compound & case & theory & remark & greatest force pulling the departing fragment back [eV/Å] & rise of the departing fragment at the greatest force [Å] \\
\hline
H/W(110) at a coverage of 1.2 atoms/nm² & recoil ejection of WH from the surface, kick along the outward normal to the group WH as a whole with ligands that it shared with its neighbours, which has 10 W-W and 2 H-W bonds to the surface and whose W lies 1.10 Å below the highest atom, 0.85 nm² cell at 0 K, one trajectory after a recoil of 10.74 eV, the departing fragment being the kicked atoms with any ligands that hung on them, less any that have broken away & r²SCAN molecular dynamics & - & 3.91 & 1.75 \\
amino-functionalized m-HfO$_{2}$(001) with bridging NH$_{2}$ at 3.8 per nm² and bridging OH at 3.8 per nm² & recoil ejection of Hf from the surface, kick along the outward normal to the Hf atom, which has 5 Hf-O and 1 Hf-N bonds to the surface and lies 2.15 Å below the highest atom, 1.06 nm² cell at 0 K, one trajectory after a recoil of 12.29 eV, the departing fragment being the kicked atoms with any ligands that hung on them, less any that have broken away & r²SCAN molecular dynamics & may be off, as the trajectory didn't conserve energy well & 6.86 & 0.47 \\